Relaxed structures from a DFT study of interstitial F in a stack of monoclinic HfO2(010) between TiN(001) electrodes with 7.5 more O per nm²

They can include metastable forms and reference structures, such as a clean host or a free molecule. Learned potentials proposed many of the starting structures, and made any amorphous part.

A periodic cell (FHf56N60O128Ti60), relaxed in r2SCAN:
305
Lattice="10.59 0 0 3.6134 10.0883 0 0.1705 -0.6816 30.7804" pbc="T T T"
Ti 1.565 4.265 0.002
Ti 3.871 5.995 0.025
Ti 12.732 8.507 0.018
Ti 3.272 1.746 0.14
N 8.268 7.261 0.131
N 10.077 4.873 0.192
N 5.935 5.513 0.212
N 12.413 6.4 0.237
N 10.69 8.908 0.237
N 9.569 0.389 0.321
N 5.279 1.456 0.325
N 1.2 2.19 0.297
N 7.55 3.114 0.313
N 3.567 3.879 0.271
N 4.239 8.002 0.321
N 6.56 9.723 0.325
Ti 9.996 4.714 2.089
Ti 8.271 7.253 2.065
N 7.371 0.94 2.223
Ti 7.668 3.039 2.219
N 12.071 4.303 2.247
Ti 5.952 5.561 2.248
Ti 10.636 8.963 2.225
N 0.9 0.078 2.345
Ti 9.437 0.514 2.266
Ti 5.319 1.363 2.308
N 3.239 1.775 2.315
Ti 1.148 2.201 2.283
Ti 3.586 3.882 2.339
N 7.998 5.171 2.256
N 3.883 5.968 2.274
Ti 12.424 6.39 2.274
N 6.277 7.633 2.347
N 12.716 8.491 2.31
N 8.619 9.326 2.332
Ti 6.572 9.716 2.306
N 9.717 2.639 2.368
N 5.612 3.474 2.359
N 10.326 6.826 2.363
Ti 4.224 8.071 2.352
Ti 10.338 6.802 4.296
N 9.414 0.511 4.442
Ti 7.364 0.943 4.428
N 5.309 1.359 4.437
Ti 3.248 1.774 4.414
N 1.179 2.204 4.443
Ti 9.717 2.657 4.44
N 3.551 3.882 4.436
Ti 12.052 4.327 4.421
N 10.03 4.737 4.43
N 5.952 5.552 4.437
Ti 3.859 5.975 4.426
N 12.379 6.403 4.45
N 4.179 8.077 4.439
N 10.663 8.902 4.445
N 6.556 9.754 4.441
Ti 0.869 0.098 4.465
N 7.676 3.057 4.463
Ti 5.635 3.46 4.452
Ti 8.027 5.131 4.496
N 8.319 7.236 4.477
Ti 6.272 7.652 4.46
Ti 12.68 8.471 4.46
Ti 8.634 9.326 4.453
N 3.226 1.79 6.533
Ti 3.53 3.864 6.544
N 12.048 4.323 6.527
N 8.021 5.183 6.497
F 10.352 6.798 6.526
Ti 4.21 8.068 6.523
N 12.669 8.447 6.545
N 8.618 9.347 6.527
Ti 6.574 9.79 6.539
N 0.882 0.093 6.574
Ti 9.421 0.54 6.619
Ti 5.266 1.365 6.577
Ti 1.187 2.224 6.628
N 9.722 2.601 6.552
N 5.615 3.463 6.581
Ti 5.93 5.537 6.626
N 3.885 5.965 6.61
N 6.242 7.666 6.621
N 7.351 0.952 6.657
Ti 7.676 2.99 6.654
Ti 12.547 6.343 6.712
Ti 8.142 7.302 6.693
Ti 10.664 9.112 6.69
Ti 10.022 4.521 6.98
N 9.433 0.318 8.581
N 5.164 1.434 8.564
N 1.281 2.155 8.642
N 3.571 3.919 8.563
N 5.938 5.56 8.626
N 4.185 8.062 8.632
N 10.635 8.921 8.609
N 6.522 9.774 8.609
Ti 0.883 -0.005 8.688
N 7.6 2.991 8.683
N 12.522 6.382 8.653
N 8.214 7.579 8.657
Ti 5.539 3.408 8.832
N 9.601 5.296 8.78
N 10.411 4.153 8.915
Ti 3.981 6.001 8.874
Ti 6.234 7.762 8.952
Ti 7.457 0.922 9.103
Ti 3.204 1.765 9.225
Ti 12.713 8.362 9.249
Ti 8.464 9.67 9.399
Ti 1.794 4.185 9.465
Ti 9.866 7.184 9.601
Ti 7.927 4.683 9.742
Ti 10.115 2.22 9.869
O 0.8 0.421 10.484
O 6.347 0.419 10.514
O 5.59 3.35 10.627
O 8.622 1.171 10.698
O 2.779 3.015 10.69
O 3.709 0.701 10.768
O 3.925 5.869 10.807
O 11.334 7.875 10.811
O 6.083 7.973 10.832
O 8.726 8.441 10.942
O 11.981 5.226 11.028
O 13.64 8.363 10.981
O 8.678 3.633 11.08
O 6.881 5.515 11.073
O 9.315 6.124 11.127
O 10.913 2.773 11.328
Hf 4.787 9.146 11.893
Hf 5.149 4.766 11.986
Hf 10.342 4.664 12.102
Hf 12.882 6.794 12.113
Hf 10.286 9.198 12.056
Hf 7.615 7.019 12.23
Hf 3.062 1.887 12.349
Hf 8.393 2.063 12.491
O 1.537 0.731 13.043
O 6.863 0.848 13.095
O 4.492 3.239 13.261
O 6.118 5.949 13.314
O 3.508 5.669 13.416
O 11.41 5.87 13.36
O 3.708 8.217 13.413
O 6.38 8.407 13.413
O 11.686 8.352 13.402
O 1.916 3.188 13.543
O 7.143 3.316 13.536
O 9.041 8.289 13.453
O 9.485 0.788 13.632
O 9.774 3.3 13.574
O 8.744 5.739 13.572
O 4.183 0.79 13.682
Hf 11.106 1.913 14.443
Hf 5.749 1.969 14.444
Hf 4.964 7.017 14.54
Hf 10.244 6.976 14.569
Hf 3.106 4.195 14.887
Hf 12.921 9.233 14.884
Hf 7.619 9.262 14.903
Hf 8.395 4.21 14.981
O 0.427 0.203 15.586
O 5.719 0.244 15.605
O 4.767 5.301 15.655
O 10.041 5.317 15.747
O 1.683 2.819 16.016
O 4.329 2.828 15.954
O 6.973 2.839 16.017
O 3.517 7.861 16.032
O 6.176 7.898 15.979
O 8.815 7.878 16.045
O 11.479 7.895 15.973
O 9.64 2.814 16.054
O 8.363 0.249 16.335
O 2.141 5.317 16.274
O 7.417 5.346 16.329
O 3.057 0.252 16.352
Hf 5.758 4.237 17.063
Hf 11.065 4.2 17.08
Hf 4.951 9.273 17.076
Hf 10.252 9.284 17.063
Hf 3.076 1.962 17.485
Hf 8.375 1.954 17.504
Hf 7.544 7.016 17.519
Hf 12.835 6.99 17.503
O 1.363 0.902 18.18
O 6.662 0.895 18.191
O 5.836 5.943 18.22
O 11.153 5.924 18.226
O 4.501 3.343 18.512
O 1.862 3.348 18.622
O 9.799 3.346 18.558
O 7.151 3.355 18.621
O 3.68 8.388 18.55
O 6.33 8.402 18.61
O 8.981 8.399 18.552
O 11.63 8.388 18.606
O 3.197 5.927 18.936
O 8.488 5.936 18.945
O 4.005 0.903 18.965
O 9.304 0.89 18.968
Hf 5.724 1.965 19.647
Hf 10.197 7.007 19.65
Hf 11.019 1.956 19.655
Hf 4.896 7.01 19.655
Hf 3.129 4.224 20.084
Hf 8.424 4.222 20.087
Hf 7.604 9.273 20.083
Hf 12.894 9.262 20.088
O 0.415 0.232 20.766
O 5.706 0.248 20.772
O 4.831 5.303 20.801
O 10.125 5.302 20.803
O 1.698 2.832 21.13
O 6.99 2.838 21.132
O 6.17 7.875 21.118
O 11.464 7.873 21.126
O 4.346 2.836 21.171
O 9.64 2.826 21.177
O 3.525 7.885 21.219
O 8.821 7.89 21.199
O 3.053 0.237 21.55
O 7.472 5.301 21.521
O 12.774 5.295 21.519
O 8.348 0.236 21.55
Hf 5.782 4.232 22.227
Hf 11.072 4.219 22.22
Hf 4.954 9.265 22.248
Hf 10.246 9.272 22.246
Hf 8.368 1.948 22.667
Hf 3.079 1.951 22.655
Hf 7.558 7.023 22.662
Hf 12.851 7.006 22.674
O 1.358 0.889 23.373
O 6.649 0.888 23.395
O 11.206 5.882 23.448
O 5.906 5.899 23.469
O 4.504 3.356 23.676
O 9.794 3.354 23.668
O 6.352 8.406 23.724
O 8.994 8.404 23.731
O 1.844 3.324 23.753
O 7.131 3.326 23.758
O 3.7 8.405 23.773
O 11.64 8.389 23.752
O 3.286 5.93 24.042
O 8.594 5.926 24.009
O 4.006 0.917 24.132
O 9.284 0.893 24.13
Hf 5.693 1.976 24.847
Hf 10.986 1.965 24.817
Hf 4.933 7.036 24.837
Hf 10.23 7.009 24.809
Hf 3.067 4.235 25.155
Hf 8.34 4.27 25.158
Hf 7.561 9.302 25.288
Hf 12.873 9.273 25.308
O 10.848 0.341 26.042
O 5.574 0.327 26.104
O 9.544 2.957 26.214
O 11.518 7.883 26.247
O 6.166 8.001 26.205
O 1.627 2.808 26.322
O 6.9 2.888 26.32
O 4.307 3.016 26.263
O 9.826 5.502 26.254
O 4.502 5.559 26.278
O 8.847 7.947 26.284
O 12.469 5.262 26.381
O 7.198 5.356 26.387
O 3.566 7.979 26.441
O 2.896 0.389 26.639
O 8.159 0.295 26.675
Hf 10.269 9.127 27.322
Hf 5.012 9.292 27.336
Hf 10.98 4.169 27.504
Hf 5.702 4.423 27.577
Hf 8.304 2.087 27.66
Hf 2.802 6.478 27.708
Hf 8.287 6.524 27.721
Hf 3.164 2.127 27.77
O 10.016 2.645 28.605
O 11.65 5.716 28.625
O 4.914 2.824 28.698
O 6.586 5.939 28.693
O 9.937 7.504 28.727
O 9.222 5.062 28.836
O 0.6 0.302 28.917
O 1.917 3.307 28.887
O 7.243 3.422 28.894
O 4.03 5.368 28.875
O 7.656 8.155 28.876
O 12.975 7.943 29.021
O 5.231 8.182 29.026
O 6.296 -0.144 29.098
O 3.27 0.76 29.172
O 8.506 0.809 29.221
Ti 10.227 1.396 30.002
Ti 10.56 6.144 30.109
Ti 6.403 7.081 30.232
Ti 8.858 8.628 30.192
Ti 5.742 2.85 30.447
Ti 8.167 4.365 30.407
Ti 4.795 9.284 30.536
Ti 7.445 0.33 30.684

A periodic cell (FHf56N60O128Ti60), relaxed in r2SCAN:
305
Lattice="10.59 0 0 3.6134 10.0883 0 0.1705 -0.6816 30.7804" pbc="T T T"
Ti 1.532 4.234 -0.001
Ti 3.26 1.717 0.136
N 10.077 4.8 0.125
N 8.249 7.234 0.1
N 5.909 5.494 0.201
N 12.405 6.374 0.192
N 10.676 8.913 0.208
N 9.558 0.369 0.308
N 5.262 1.425 0.331
N 1.195 2.156 0.29
N 7.514 3.093 0.311
N 3.562 3.847 0.271
N 4.228 7.978 0.312
N 6.542 9.702 0.325
Ti 8.239 7.239 2.022
Ti 9.939 4.636 2.07
Ti 9.421 0.498 2.25
N 7.343 0.917 2.221
Ti 7.612 2.994 2.218
N 12.062 4.271 2.223
N 7.96 5.146 2.228
Ti 12.41 6.37 2.205
N 10.304 6.807 2.233
Ti 10.619 8.96 2.183
N 0.883 0.043 2.346
Ti 5.283 1.338 2.324
N 3.224 1.742 2.327
Ti 1.149 2.148 2.285
N 9.688 2.57 2.327
Ti 3.583 3.859 2.333
Ti 5.934 5.545 2.252
N 3.859 5.951 2.269
N 12.695 8.469 2.283
N 8.589 9.309 2.339
Ti 6.551 9.681 2.31
N 5.588 3.447 2.371
N 6.256 7.614 2.35
Ti 4.208 8.051 2.354
N 9.966 4.613 4.132
Ti 10.288 6.855 4.154
Ti 12.033 4.289 4.343
N 12.399 6.39 4.272
N 9.378 0.481 4.444
Ti 3.222 1.779 4.445
N 1.149 2.186 4.442
Ti 9.688 2.641 4.406
Ti 3.824 5.952 4.438
Ti 12.647 8.433 4.417
N 10.633 8.865 4.422
Ti 0.825 0.089 4.478
Ti 7.333 0.876 4.45
N 5.285 1.337 4.466
N 7.645 3.032 4.478
Ti 5.604 3.49 4.489
N 3.514 3.874 4.454
Ti 8.01 5.128 4.451
N 5.929 5.541 4.46
N 8.31 7.198 4.451
Ti 6.261 7.599 4.499
N 4.157 8.055 4.464
Ti 8.63 9.243 4.467
N 6.536 9.734 4.467
F 10.624 5.978 5.813
N 8.586 9.334 6.54
N 0.85 0.074 6.578
Ti 9.354 0.502 6.644
N 7.322 0.947 6.635
Ti 5.26 1.357 6.602
N 3.202 1.785 6.559
Ti 1.165 2.222 6.593
N 9.697 2.605 6.56
N 5.59 3.471 6.619
Ti 3.478 3.926 6.586
N 8.053 5.162 6.563
N 3.783 5.982 6.618
Ti 4.099 8.033 6.558
N 12.607 8.437 6.585
Ti 6.543 9.741 6.57
Ti 7.661 3.001 6.666
N 12.043 4.257 6.657
Ti 5.96 5.569 6.669
N 6.22 7.657 6.66
Ti 8.32 7.274 6.941
Ti 10.605 8.973 6.885
Ti 12.266 6.417 6.99
Ti 9.994 4.533 7.102
N 10.2 7.051 7.577
N 9.431 0.384 8.611
N 5.158 1.461 8.616
N 1.188 2.167 8.631
N 3.505 3.939 8.626
N 5.869 5.589 8.635
N 6.502 9.81 8.61
N 7.621 3.019 8.73
N 4.135 8.099 8.67
Ti 0.89 0.084 8.761
N 12.556 6.449 8.808
N 8.098 7.607 8.824
N 10.533 9.21 8.794
Ti 5.518 3.459 8.856
N 10.042 4.326 8.94
Ti 6.157 7.769 8.938
Ti 3.903 5.952 8.953
Ti 3.163 1.832 9.203
Ti 7.321 1.005 9.26
Ti 9.965 7.361 9.433
Ti 12.831 8.492 9.369
Ti 12.176 4.083 9.528
Ti 8.381 9.756 9.543
Ti 9.902 2.377 9.569
Ti 8.029 4.703 9.827
O 0.912 0.381 10.529
O 5.535 3.377 10.648
O 6.271 0.576 10.726
O 8.625 1.233 10.711
O 2.734 2.999 10.702
O 3.673 0.722 10.784
O 9.292 6.069 10.832
O 6.071 7.978 10.848
O 3.938 5.908 10.873
O 11.331 7.902 10.855
O 10.882 2.971 10.985
O 11.998 5.248 11.048
O 6.872 5.546 11.066
O 13.657 8.419 11.066
O 8.711 8.512 11.052
O 8.549 3.661 11.181
Hf 10.304 4.712 12.027
Hf 5.171 4.789 12.025
Hf 4.842 9.154 11.965
Hf 12.881 6.791 12.139
Hf 10.296 9.209 12.11
Hf 7.62 7.058 12.188
Hf 3.104 1.908 12.373
Hf 8.404 2.028 12.528
O 1.594 0.757 13.085
O 6.955 0.797 13.253
O 4.512 3.25 13.294
O 11.404 5.858 13.338
O 6.158 5.957 13.347
O 3.522 5.675 13.447
O 11.722 8.325 13.432
O 6.417 8.415 13.409
O 1.93 3.202 13.537
O 7.147 3.307 13.542
O 9.814 3.281 13.5
O 8.794 5.729 13.463
O 3.743 8.216 13.464
O 9.073 8.279 13.502
O 9.557 0.763 13.615
O 4.244 0.775 13.666
Hf 11.128 1.926 14.451
Hf 5.768 1.966 14.475
Hf 4.986 7.005 14.569
Hf 10.285 6.976 14.571
Hf 3.118 4.194 14.898
Hf 8.413 4.225 14.944
Hf 12.948 9.236 14.897
Hf 7.646 9.263 14.918
O 0.433 0.223 15.616
O 5.701 0.26 15.664
O 4.769 5.302 15.684
O 10.047 5.315 15.725
O 1.699 2.828 16.021
O 4.346 2.829 15.968
O 6.997 2.846 16.023
O 9.647 2.827 16.018
O 6.199 7.906 15.984
O 11.497 7.897 15.987
O 3.538 7.868 16.055
O 8.837 7.873 16.057
O 3.058 0.264 16.343
O 8.368 0.257 16.328
O 2.141 5.33 16.266
O 7.431 5.353 16.296
Hf 5.781 4.233 17.072
Hf 11.076 4.208 17.073
Hf 4.968 9.278 17.083
Hf 10.27 9.282 17.075
Hf 3.093 1.961 17.493
Hf 8.394 1.957 17.496
Hf 7.565 7.013 17.518
Hf 12.853 6.992 17.509
O 1.392 0.898 18.197
O 6.697 0.892 18.209
O 5.864 5.937 18.224
O 11.166 5.923 18.223
O 4.52 3.34 18.518
O 9.815 3.34 18.541
O 1.875 3.351 18.618
O 7.17 3.355 18.619
O 3.7 8.387 18.562
O 6.351 8.397 18.609
O 8.999 8.396 18.56
O 11.649 8.383 18.612
O 3.218 5.92 18.93
O 8.511 5.928 18.935
O 4.031 0.895 18.958
O 9.329 0.885 18.956
Hf 5.742 1.96 19.648
Hf 11.032 1.954 19.653
Hf 4.914 7.005 19.654
Hf 10.212 7.003 19.652
Hf 3.143 4.22 20.083
Hf 8.436 4.22 20.086
Hf 7.619 9.269 20.084
Hf 12.91 9.263 20.088
O 0.423 0.234 20.772
O 5.714 0.245 20.779
O 4.841 5.3 20.803
O 10.137 5.297 20.801
O 1.711 2.828 21.126
O 7.002 2.834 21.131
O 6.183 7.872 21.117
O 11.477 7.869 21.127
O 4.358 2.832 21.17
O 9.651 2.823 21.168
O 3.539 7.882 21.218
O 8.834 7.883 21.196
O 3.061 0.233 21.543
O 8.354 0.235 21.543
O 2.194 5.293 21.511
O 7.48 5.299 21.512
Hf 5.793 4.226 22.226
Hf 11.084 4.213 22.216
Hf 4.965 9.26 22.247
Hf 10.258 9.265 22.246
Hf 3.089 1.945 22.651
Hf 8.379 1.942 22.663
Hf 7.569 7.018 22.658
Hf 12.863 7.001 22.67
O 1.371 0.88 23.373
O 6.663 0.88 23.394
O 11.218 5.874 23.443
O 5.919 5.892 23.466
O 1.853 3.317 23.745
O 4.514 3.348 23.673
O 9.803 3.345 23.657
O 6.361 8.399 23.721
O 9.003 8.396 23.726
O 11.651 8.381 23.748
O 7.139 3.318 23.751
O 3.71 8.396 23.77
O 3.298 5.921 24.034
O 8.607 5.916 23.995
O 4.016 0.908 24.126
O 9.296 0.881 24.121
Hf 5.7 1.964 24.841
Hf 10.993 1.956 24.812
Hf 4.942 7.027 24.834
Hf 10.239 6.997 24.803
Hf 3.074 4.226 25.148
Hf 8.346 4.265 25.149
Hf 7.566 9.295 25.285
Hf 12.882 9.263 25.302
O 10.852 0.334 26.038
O 5.581 0.316 26.098
O 9.544 2.947 26.196
O 9.825 5.492 26.243
O 11.528 7.867 26.243
O 6.172 7.993 26.203
O 1.633 2.797 26.313
O 6.901 2.881 26.312
O 4.31 3.006 26.259
O 4.502 5.549 26.27
O 8.852 7.937 26.274
O 7.194 5.349 26.37
O 12.465 5.251 26.364
O 3.574 7.97 26.432
O 2.9 0.381 26.633
O 8.162 0.281 26.665
Hf 10.273 9.111 27.315
Hf 5.015 9.286 27.334
Hf 10.979 4.153 27.495
Hf 8.304 2.07 27.647
Hf 5.704 4.405 27.559
Hf 2.791 6.471 27.689
Hf 8.28 6.515 27.709
Hf 3.163 2.117 27.767
O 10.024 2.609 28.569
O 11.637 5.71 28.603
O 4.912 2.812 28.691
O 6.577 5.923 28.678
O 9.925 7.492 28.717
O 9.216 5.042 28.812
O 0.59 0.285 28.916
O 1.913 3.294 28.877
O 7.244 3.406 28.882
O 4.019 5.353 28.858
O 7.642 8.147 28.857
O 12.966 7.939 28.999
O 5.218 8.165 29.019
O 6.276 -0.145 29.079
O 3.265 0.745 29.166
O 8.493 0.803 29.22
Ti 10.216 1.392 30.001
Ti 10.549 6.104 30.102
Ti 6.386 7.062 30.215
Ti 8.852 8.618 30.163
Ti 5.726 2.833 30.442
Ti 8.16 4.341 30.386
Ti 4.779 9.269 30.53
Ti 7.425 0.315 30.677
Ti 4.035 5.29 30.775
Ti 12.891 7.815 30.774

A periodic cell (FHf56N60O128Ti60), relaxed in r2SCAN:
305
Lattice="10.59 0 0 3.6134 10.0883 0 0.1705 -0.6816 30.7804" pbc="T T T"
Ti 12.087 4.301 0.004
Ti 12.652 8.54 0.014
Ti 3.222 1.788 0.136
N 8.205 7.285 0.095
N 10.006 4.916 0.17
N 5.856 5.571 0.175
N 12.342 6.433 0.228
N 10.63 8.957 0.234
N 9.525 0.41 0.32
N 5.219 1.498 0.321
N 1.139 2.224 0.297
N 7.469 3.163 0.302
N 3.512 3.91 0.269
N 4.17 8.025 0.315
N 6.498 9.743 0.314
Ti 9.988 4.767 2.101
Ti 8.25 7.339 2.072
N 7.316 0.982 2.218
Ti 7.611 3.036 2.17
N 12.008 4.333 2.237
N 7.92 5.22 2.212
Ti 5.843 5.615 2.196
Ti 10.596 8.982 2.246
N 0.836 0.116 2.345
Ti 9.375 0.564 2.253
Ti 5.253 1.403 2.316
N 3.176 1.813 2.312
Ti 1.092 2.234 2.284
Ti 3.491 3.914 2.342
N 3.804 6.008 2.271
Ti 12.318 6.435 2.291
N 10.268 6.869 2.347
N 6.195 7.68 2.333
Ti 4.132 8.114 2.338
N 12.653 8.536 2.297
N 8.555 9.381 2.314
Ti 6.502 9.767 2.287
N 9.655 2.661 2.382
N 5.552 3.518 2.365
Ti 7.964 5.155 4.185
N 5.834 5.601 4.341
N 8.248 7.319 4.288
N 9.349 0.556 4.444
Ti 3.212 1.794 4.422
N 1.122 2.236 4.449
N 3.499 3.912 4.449
Ti 11.97 4.362 4.422
N 9.936 4.779 4.362
Ti 3.786 6.025 4.414
Ti 10.243 6.831 4.416
Ti 6.21 7.687 4.419
N 4.121 8.104 4.433
Ti 12.629 8.499 4.425
N 10.599 8.953 4.445
Ti 8.569 9.35 4.416
N 6.501 9.787 4.438
Ti 0.806 0.119 4.469
Ti 7.308 1.007 4.457
N 5.262 1.406 4.452
Ti 9.623 2.744 4.463
N 7.62 3.133 4.454
Ti 5.611 3.53 4.455
N 12.3 6.434 4.457
F 7.634 5.721 6.012
N 3.188 1.815 6.535
N 12.027 4.31 6.545
Ti 4.06 8.108 6.512
N 12.637 8.519 6.526
N 8.564 9.375 6.523
Ti 6.527 9.801 6.545
N 0.831 0.112 6.565
Ti 9.336 0.525 6.62
Ti 5.243 1.378 6.597
Ti 1.18 2.228 6.607
N 9.688 2.629 6.573
N 5.644 3.531 6.643
Ti 3.453 3.896 6.576
N 3.771 6.015 6.594
N 6.178 7.708 6.617
Ti 10.64 8.977 6.632
N 7.316 0.966 6.652
Ti 5.723 5.648 6.733
Ti 12.271 6.421 6.662
N 10.216 6.783 6.733
Ti 8.304 7.442 6.9
Ti 7.694 3.02 7.004
Ti 10.095 4.512 7.297
N 8.304 4.733 7.787
Ti 0.843 0.005 8.648
N 9.415 0.349 8.603
N 5.058 1.413 8.591
N 3.476 3.955 8.58
N 5.677 5.701 8.594
N 4.107 8.088 8.647
N 6.48 9.742 8.606
N 1.258 2.099 8.65
N 12.301 6.552 8.683
N 8.224 7.62 8.742
N 10.653 8.945 8.661
N 7.459 2.762 8.889
Ti 5.442 3.348 8.917
Ti 3.778 6.047 8.904
Ti 6.13 7.728 8.931
N 10.339 4.145 9.115
Ti 7.453 0.832 9.206
Ti 3.156 1.636 9.235
Ti 10.356 7.124 9.24
Ti 12.77 8.473 9.363
Ti 8.429 9.557 9.546
Ti 1.723 4.005 9.585
Ti 8.294 4.609 9.675
Ti 10.154 2.097 9.994
O 0.762 0.415 10.491
O 6.285 0.389 10.589
O 2.827 2.921 10.686
O 5.444 3.248 10.685
O 3.611 0.588 10.799
O 8.643 0.976 10.813
O 3.917 5.875 10.822
O 9.376 6.022 10.754
O 11.323 7.822 10.839
O 6.041 7.888 10.807
O 6.959 5.379 10.945
O 8.776 3.448 11.116
O 12.06 5.187 11.057
O 13.665 8.37 11.06
O 8.623 8.489 11.132
O 11.08 2.777 11.333
Hf 4.848 9.141 11.91
Hf 10.352 4.65 12.035
Hf 5.184 4.758 11.953
Hf 7.658 6.92 12.103
Hf 10.287 9.153 12.093
Hf 12.915 6.77 12.151
Hf 3.118 1.865 12.386
Hf 8.418 1.988 12.551
O 1.588 0.713 13.067
O 6.901 0.78 13.172
O 4.539 3.241 13.28
O 11.437 5.823 13.341
O 6.182 5.907 13.268
O 3.559 5.666 13.43
O 8.833 5.676 13.415
O 3.785 8.216 13.439
O 11.751 8.303 13.413
O 6.442 8.356 13.374
O 7.18 3.274 13.547
O 9.104 8.235 13.522
O 1.985 3.155 13.57
O 9.834 3.268 13.555
O 4.242 0.756 13.677
O 9.55 0.752 13.662
Hf 11.153 1.903 14.46
Hf 5.78 1.95 14.466
Hf 5.042 6.991 14.516
Hf 10.318 6.949 14.568
Hf 3.159 4.187 14.894
Hf 8.442 4.191 14.948
Hf 7.671 9.212 14.887
Hf 12.978 9.204 14.9
O 0.461 0.198 15.614
O 5.735 0.232 15.636
O 4.826 5.285 15.647
O 10.071 5.294 15.721
O 1.72 2.811 16.031
O 4.37 2.815 15.962
O 7.02 2.827 16.02
O 9.673 2.806 16.041
O 3.578 7.836 16.036
O 6.233 7.882 15.963
O 11.528 7.879 15.977
O 8.87 7.849 16.062
O 3.095 0.236 16.338
O 8.399 0.232 16.336
O 2.177 5.312 16.269
O 7.464 5.337 16.297
Hf 5.807 4.224 17.062
Hf 11.101 4.194 17.077
Hf 5.004 9.256 17.072
Hf 10.29 9.27 17.065
Hf 3.114 1.94 17.482
Hf 8.414 1.941 17.498
Hf 7.592 6.999 17.514
Hf 12.882 6.982 17.502
O 1.412 0.882 18.189
O 6.707 0.882 18.199
O 5.882 5.928 18.215
O 11.19 5.916 18.219
O 4.54 3.333 18.51
O 9.838 3.335 18.55
O 1.899 3.337 18.619
O 7.193 3.345 18.617
O 3.722 8.38 18.552
O 6.376 8.384 18.604
O 9.022 8.39 18.56
O 11.674 8.374 18.608
O 3.239 5.915 18.93
O 8.534 5.921 18.935
O 4.049 0.89 18.96
O 9.347 0.88 18.963
Hf 11.058 1.947 19.648
Hf 5.761 1.957 19.642
Hf 4.937 7 19.648
Hf 10.236 7 19.647
Hf 3.163 4.215 20.079
Hf 8.459 4.214 20.084
Hf 7.64 9.265 20.081
Hf 12.931 9.257 20.085
O 0.446 0.229 20.768
O 5.736 0.243 20.775
O 4.863 5.298 20.797
O 10.158 5.297 20.8
O 1.729 2.829 21.127
O 7.022 2.834 21.129
O 6.202 7.873 21.114
O 11.496 7.87 21.128
O 4.379 2.83 21.167
O 9.673 2.82 21.172
O 3.56 7.879 21.216
O 8.855 7.883 21.195
O 3.083 0.234 21.545
O 8.38 0.232 21.548
O 2.216 5.293 21.513
O 7.502 5.298 21.513
Hf 5.812 4.23 22.222
Hf 11.103 4.217 22.216
Hf 4.984 9.263 22.247
Hf 10.276 9.27 22.244
Hf 3.104 1.952 22.647
Hf 8.396 1.946 22.66
Hf 7.586 7.023 22.654
Hf 12.878 7.008 22.667
O 1.383 0.888 23.371
O 6.677 0.888 23.39
O 11.235 5.882 23.445
O 5.934 5.899 23.463
O 4.526 3.36 23.67
O 9.817 3.355 23.661
O 6.381 8.405 23.722
O 9.021 8.406 23.725
O 1.867 3.323 23.75
O 7.155 3.323 23.751
O 3.727 8.406 23.771
O 11.669 8.388 23.759
O 3.314 5.933 24.031
O 8.627 5.927 23.993
O 4.033 0.918 24.122
O 9.308 0.894 24.13
Hf 5.711 1.977 24.834
Hf 11.007 1.966 24.812
Hf 4.959 7.035 24.832
Hf 10.257 7.01 24.805
Hf 3.082 4.247 25.149
Hf 8.359 4.279 25.145
Hf 7.585 9.31 25.28
Hf 12.898 9.28 25.312
O 10.878 0.344 26.038
O 5.604 0.33 26.092
O 9.546 2.959 26.207
O 9.829 5.509 26.241
O 6.194 8.004 26.205
O 1.629 2.816 26.322
O 6.896 2.903 26.313
O 4.31 3.019 26.255
O 4.509 5.563 26.261
O 11.548 7.878 26.262
O 8.872 7.959 26.271
O 12.469 5.267 26.37
O 7.198 5.366 26.356
O 3.592 7.992 26.439
O 2.924 0.402 26.631
O 8.182 0.301 26.681
Hf 10.286 9.134 27.326
Hf 5.046 9.3 27.333
Hf 10.973 4.178 27.498
Hf 5.701 4.419 27.541
Hf 8.289 2.105 27.656
Hf 2.753 6.523 27.691
Hf 8.258 6.551 27.695
Hf 3.145 2.151 27.766
O 9.995 2.658 28.605
O 11.612 5.742 28.605
O 4.882 2.857 28.696
O 6.547 5.956 28.653
O 9.897 7.524 28.718
O 9.19 5.084 28.805
O 7.606 8.181 28.84
O 0.562 0.287 28.903
O 1.887 3.329 28.883
O 7.224 3.452 28.875
O 3.97 5.406 28.865
O 12.904 7.978 29.014
O 5.185 8.171 29.02
O 6.238 -0.125 29.084
O 3.206 0.783 29.169
O 8.448 0.847 29.236
Ti 10.204 1.384 29.976
Ti 10.514 6.158 30.098
Ti 6.361 7.05 30.214
Ti 8.794 8.639 30.164
Ti 5.696 2.901 30.442
Ti 8.163 4.409 30.385
Ti 4.755 9.263 30.527
Ti 7.365 0.346 30.68
Ti 3.955 5.348 30.765
